According to r2SCAN, rhombohedral Ti2AlN (titanium aluminum nitride) (space group R-3m, no. 166) has an enthalpy of formation of -1.22 eV per atom.